Simulation summary

non-crystalline In–Ga–Zn oxide with [In]:[Ga]:[Zn] = 5:1:6, O atom (bonded to 2 In and 2 Zn at 1.99 to 2.20 Å), defect-free, quenched sample 1 / LAK on r2SCAN geometries (remark: such values missed their lab check; a learned potential made the glass; the sign means little, as η is near 1) / quadrupole coupling C_Q of ¹⁷O 2.25 MHz
amorphous InGaZnO4 cooled from the melt at 3 K/ps, O atom (bonded to 1 Ga and 3 Zn; 3.48 Å from the defect) at interstitial H (charge +1; as a hydroxyl; nearest metals Ga at 2.3 Å, Zn at 2.4 Å, Zn at 2.5 Å, Ga at 2.6 Å and Zn at 3.2 Å) / HSE06 on r2SCAN geometries (remark: such values missed their lab check; a learned potential made the glass; the sign means little, as η is near 1) / quadrupole coupling C_Q of ¹⁷O 1.53 MHz
non-crystalline In–Ga–Zn oxide with [In]:[Ga]:[Zn] = 3:1:1, O atom (bonded to 4 In; 2.91 Å from the defect) at an O vacancy holding one H (charge +1; as H on metal; the missing O was bonded to 3 In; nearest metals In at 2.1 Å, In at 2.1 Å, In at 2.1 Å, Ga at 3.5 Å and In at 3.8 Å) / LAK on r2SCAN geometries (remark: such values missed their lab check; a learned potential made the glass) / quadrupole coupling C_Q of ¹⁷O -1.41 MHz
amorphous form of Ga2O3, O atom (bonded to 3 Ga; 2.68 Å from the defect) (the higher in coupling of 2 such) at an O vacancy holding one H (charge -1; as H on metal; the missing O was bonded to 3 Ga; nearest metals Ga at 1.6 Å, Ga at 1.6 Å, Ga at 2.1 Å, Ga at 3.3 Å and Ga at 3.4 Å) / LAK on r2SCAN geometries (remark: such values missed their lab check; a learned potential made the glass; metals trap two of the electrons, and in HSE06 such forms are almost never as stable as charge +1) / quadrupole coupling C_Q of ¹⁷O 6.41 MHz
non-crystalline In–Ga–Zn oxide with [In]:[Ga]:[Zn] = 3:2:1, O atom (bonded to 2 In and 1 Zn at 1.95 to 2.16 Å), defect-free, quenched sample 2 / r²SCAN (remark: such values missed their lab check; a learned potential made the glass) / quadrupole coupling C_Q of ¹⁷O 3.13 MHz / field-gradient asymmetry η 0.71
amorphous In-Ga-Zn oxide (In:Ga:Zn = 10:1:1), O atom (bonded to 4 In at 2.07 to 2.31 Å), defect-free, quenched sample 1 / LAK on r2SCAN geometries (remark: such values missed their lab check; a learned potential made the glass) / quadrupole coupling C_Q of ¹⁷O 2.21 MHz
amorphous In-Ga oxide (In:Ga = 1:1), O atom (bonded to 2 In and 1 Ga; 3.19 Å from the defect) at an O vacancy (charge 0; the missing O was bonded to 1 In and 2 Ga; nearest metals Ga at 1.6 Å, In at 1.6 Å, Ga at 2.7 Å, Ga at 3.0 Å and In at 3.2 Å) / HSE06 on r2SCAN geometries (remark: such values missed their lab check; a learned potential made the glass; the sign means little, as η is near 1) / quadrupole coupling C_Q of ¹⁷O 4.43 MHz
amorphous In-Zn-O with In:Zn = 1:5, O atom (bonded to 2 In and 2 Zn at 2.05 to 2.26 Å), defect-free, quenched sample 2 / r2SCAN with semicore states (remark: such values missed their lab check; a learned potential made the glass) / quadrupole coupling C_Q of ¹⁷O 2.95 MHz
non-crystalline In–Ga–Zn oxide with [In]:[Ga]:[Zn] = 2:1:1, O atom (bonded to 3 In and 1 Zn; 2.47 Å from the defect) at an O vacancy holding one H (charge +1; as H on metal; the missing O was bonded to 3 In and 1 Zn; nearest metals In at 1.9 Å, In at 2.5 Å, Zn at 2.6 Å, In at 2.7 Å and In at 3.3 Å) / r²SCAN (remark: such values missed their lab check; a learned potential made the glass; includes a lasting rearrangement of the glass) / quadrupole coupling C_Q of ¹⁷O -3.62 MHz / field-gradient asymmetry η 0.22
non-crystalline In–Ga–Zn oxide with [In]:[Ga]:[Zn] = 1:3:2, O atom (bonded to 2 In and 1 Ga; 3.89 Å from the defect) at an O vacancy (charge 0; the missing O was bonded to 1 In and 2 Ga; nearest metals Ga at 1.5 Å, Ga at 1.6 Å, In at 2.7 Å, Zn at 3.3 Å and In at 3.5 Å) / LAK on r2SCAN geometries (remark: such values missed their lab check; a learned potential made the glass) / quadrupole coupling C_Q of ¹⁷O 5.29 MHz
amorphous In-Ga-Zn oxide (In:Ga:Zn = 1:1:4), O atom (neighbours Ga at 1.87 Å (which has 4 O), Zn at 1.98 Å (3 O), Zn at 2.01 Å (5 O), Zn at 2.15 Å (4 O); 2.55 Å from the defect) at an O vacancy holding one H (charge +1; as H on metal; the missing O was bonded to 1 In and 3 Zn; nearest metals Zn at 1.9 Å, Zn at 1.9 Å, Zn at 1.9 Å, In at 2.4 Å and Zn at 3.4 Å) / LAK on r2SCAN geometries (remark: such values missed their lab check; a learned potential made the glass; the sign means little, as η is near 1) / quadrupole coupling C_Q of ¹⁷O -3.42 MHz / field-gradient asymmetry η 0.92
non-crystalline In–Ga–Zn oxide with [In]:[Ga]:[Zn] = 2:1:2, O atom (bonded to 2 Ga and 2 Zn at 1.87 to 2.06 Å), defect-free, quenched sample 3 / HSE06 on r2SCAN geometries (remark: such values missed their lab check; a learned potential made the glass) / quadrupole coupling C_Q of ¹⁷O 2.55 MHz
amorphous In-Zn oxide (In:Zn = 1:1), O atom (bonded to 3 In and 1 Zn; 2.74 Å from the defect) at interstitial H (charge +1; as a hydroxyl; nearest metals Zn at 2.2 Å, Zn at 2.4 Å, Zn at 2.5 Å, In at 2.6 Å and In at 2.7 Å) / r²SCAN (remark: such values missed their lab check; a learned potential made the glass; includes a lasting rearrangement of the glass) / quadrupole coupling C_Q of ¹⁷O 2.08 MHz / field-gradient asymmetry η 0.86
non-crystalline In–Ga–Zn oxide with [In]:[Ga]:[Zn] = 1:4:1, O atom (bonded to 2 Ga and 2 Zn; 3.61 Å from the defect) at interstitial H (charge -1; as a hydroxyl; nearest metals Ga at 2.4 Å, Ga at 2.4 Å, Ga at 2.5 Å, In at 2.7 Å and In at 2.9 Å) / HSE06 on r2SCAN geometries (remark: such values missed their lab check; a learned potential made the glass; metals trap two of the electrons, and in HSE06 such forms are almost never as stable as charge +1; includes a lasting rearrangement of the glass) / quadrupole coupling C_Q of ¹⁷O 2.80 MHz
non-crystalline In–Ga–Zn oxide with [In]:[Ga]:[Zn] = 5:1:3, O atom (bonded to 3 In; to 3 In and 1 Zn without the defect; 3.02 Å from the defect) at interstitial H (charge -1; as a hydroxyl; nearest metals Zn at 2.4 Å, Zn at 2.5 Å, In at 2.5 Å, In at 2.9 Å and In at 3.3 Å) / r²SCAN (remark: such values missed their lab check; a learned potential made the glass; it may ionize in a larger cell; metals trap two of the electrons, and in HSE06 such forms are almost never as stable as charge +1; includes a lasting rearrangement of the glass) / quadrupole coupling C_Q of ¹⁷O 4.66 MHz / field-gradient asymmetry η 0.24
non-crystalline In–Ga–Zn oxide with [In]:[Ga]:[Zn] = 3:1:2, O atom (bonded to 3 In and 2 Zn; to 3 In and 1 Zn without the defect; 2.85 Å from the defect) at an O vacancy holding one H (charge -1; as H on metal; the missing O was bonded to 3 In and 1 Zn; nearest metals Zn at 1.7 Å, In at 2.1 Å, In at 2.4 Å, In at 2.5 Å and In at 3.5 Å) / r²SCAN (remark: such values missed their lab check; a learned potential made the glass; it may ionize in a larger cell; metals trap two of the electrons, and in HSE06 such forms are almost never as stable as charge +1) / quadrupole coupling C_Q of ¹⁷O -1.51 MHz / field-gradient asymmetry η 0.60